Compound  System  Functional  Remark  Result
gaseous GaCl2(NHtBu)  name: (tert-butylamido)dichlorogallium  binary-encounter-Bethe (BEB) theory on G0W0 levels//ωB97X-D3(BJ)  this method missed its lab check  total electron-impact ionization cross section at the peak 23.0 Å²
gaseous IrO2(OH)  name: hydroxodioxoiridium  binary-encounter-Bethe (BEB) theory on G0W0 levels//ωB97X-D3(BJ)  not checked against measurements  total electron-impact ionization cross section at the peak 10.1 Å²; electron ionization (EI) cross-section peak energy 92 eV
gaseous ZrOF2  name: difluorooxozirconium  binary-encounter-Bethe (BEB) theory on G0W0 levels//ωB97X-D3(BJ)  not checked against measurements  total electron-impact ionization cross section at the peak 8.35 Å²; electron ionization (EI) cross-section peak energy 100 eV
gaseous InCl2(dmae)  name: dichloro(2-dimethylaminoethoxo)indium  binary-encounter-Bethe (BEB) theory on Hartree-Fock orbitals with an ωB97M-V threshold  this method missed its lab check  total electron-impact ionization cross section at the peak 22.5 Å²
gaseous SiCl3(OAc)  name: (acetato)trichlorosilane  binary-encounter-Bethe (BEB) theory on Hartree-Fock orbitals with an ωB97M-V threshold  this method missed its lab check  total electron-impact ionization cross section at the peak 17.3 Å²
gaseous AuCl3  name: gold trichloride  binary-encounter-Bethe (BEB) theory on G0W0 levels//ωB97X-D3(BJ)  not checked against measurements  total electron-impact ionization cross section at the peak 15.7 Å²; electron ionization (EI) cross-section peak energy 73 eV
gaseous MgCl(NH2)  name: amidochloromagnesium  binary-encounter-Bethe (BEB) theory on Hartree-Fock orbitals with an ωB97M-V threshold  this method missed its lab check  total electron-impact ionization cross section at the peak 8.63 Å²
gaseous SnMe3(CF3)  name: trimethyl(trifluoromethyl)tin  binary-encounter-Bethe (BEB) theory on G0W0 levels//ωB97X-D3(BJ)  this method missed its lab check  total electron-impact ionization cross section at the peak 17.9 Å²
gaseous GaBr3(NCMe)  name: (acetonitrile)tribromogallium  binary-encounter-Bethe (BEB) theory on Hartree-Fock orbitals with an ωB97M-V threshold  this method missed its lab check  total electron-impact ionization cross section at the peak 20.3 Å²
gaseous Ni(C2Me2)(CO)2  name: (2-butyne)dicarbonylnickel  binary-encounter-Bethe (BEB) theory on G0W0 levels//ωB97X-D3(BJ)  not checked against measurements  total electron-impact ionization cross section at the peak 20.2 Å²; electron ionization (EI) cross-section peak energy 91 eV
gaseous HfMe2  name: dimethylhafnium  binary-encounter-Bethe (BEB) theory on G0W0 levels//ωB97X-D3(BJ)  not checked against measurements; the spin-orbit correction may lower a closed shell slightly too much  total electron-impact ionization cross section at the peak 13.4 Å²; electron ionization (EI) cross-section peak energy 60 eV